{"formula": "Pb₃BiIr₄O₁₄", "sg": "#12", "xc": "r2SCAN", "B_0 [GPa]": 166}
{"formula": "K2SrO2", "sg": "P-3m1", "xc": "r2SCAN+rVV10", "B_0 [GPa]": 33}